When CaLaFeSnO<sub>6</sub> (Pc, #7) is calculated with r2SCAN+U, the K/G is 2.10, the longitudinal wave velocity is 6.83 km s⁻¹, the transverse acoustic velocity is 3.68 km s⁻¹, the average sound speed v<sub>avg</sub> is 4.11 km s⁻¹, the Debye characteristic temperature is 528 K and the minimal lattice thermal conductivity (k<sub>min</sub>) is 1.5 W/m·K.